Calculated properties

The reaction Si-N + NH3 → Si-NH2 + H-N of one molecule with one Si-N bond in amorphous-phase Si4O5N2 (lowest identified by screening such bonds) was studied in PBE0-D3(BJ) on r2SCAN+rVV10 geometries (remark: the same calculation in r2SCAN+rVV10 missed its lab check on reaction energies; a learned potential made the glass), where its energy of the product minus that of the free molecule plus the empty glass equals -2.00 eV.